Calculated properties

Si₂Cl₆ bound to hydroxylated monoclinic HfO₂(-111), areal OH densities: terminal 2.3/nm², bridging 2.3/nm², adsorbed as the whole molecule, 0.76 per square nanometre by RPBE-D3//r2SCAN+rVV10 (remark: not checked against measurements; partly dissociated, with a bond stretched by over 18%; at best metastable, as a reacted form is lower in r2SCAN+rVV10) -> adsorption energy (negative if bound) -1.10 eV
amorphous indium-zinc oxide (2:1 In:Zn), O atom (bonded to 3 In at 2.09 to 2.14 Å), undefected host, quenched structure no. 2 by r2SCAN with semicore states (remark: such values missed their lab check; a learned potential made the glass) -> quadrupole coupling C_Q of ¹⁷O 5.58 MHz
H/Si₀.₅Ge₀.₅(100)-(2×1) (two H per dimer, one on each atom), reaction Ge-H* + GeH4 → Ge-GeH3* + H2, in-plane cell area 1.22 nm², pressure of the gas 10 Pa by transition-state theory on ωB97M-V//r2SCAN+rVV10 (remark: r2SCAN+rVV10 missed its lab check on sticking probabilities; one random arrangement of the alloy) -> Arrhenius activation energy of the reaction from the adsorbed state (250 °C) 2.38 eV, log10 of the rate constant of the reaction from the adsorbed state in s⁻¹ (250 °C) -10.7, log10 of the reverse rate constant in s⁻¹ (250 °C) -16.0, log10 of the reaction probability per collision (250 °C) -23.0
near-interfacial O_i defect in an a-HfO₂/a-In₃GaZn₂O₈ stack, 0.9 Å into the amorphous HfO2 from interface 1, bonded to 2 Hf + 1 O at charge +1, bonded to 1 Hf + 1 In + 1 Zn at charge -2 by HISS (remark: one site in one model; the same calculation in HSE06 missed its lab check) -> transition level above valence band of amorphous In3GaZn2O8 (+1/0) 1.57 eV, transition level above valence band of amorphous In3GaZn2O8 (0/-2) 2.11 eV